First-principles data

| crystal | case | method | result |
|---|---|---|---|
| GaN(000-1) surface with hydrogen adatoms | reaction GaCH3(g) + H* → GaH(CH3)* (insertion in a surface bond) at a surface N atom, θ(H) = 3/4, in-plane cell area 1.05 nm² | r2SCAN+rVV10 | d(Ga-N) of the new bond, product 2.07 Å; d(Ga-H) of the new bond, product 1.57 Å |
| BHF2(a) → BHF(a) + F(a) on the Mo(110) facet | - | RPBE//rev-vdW-DF2 | activation energy (Ea) relative to the adsorbed reactant state 0.30 eV; apparent activation energy relative to the gas-phase reactant -0.22 eV |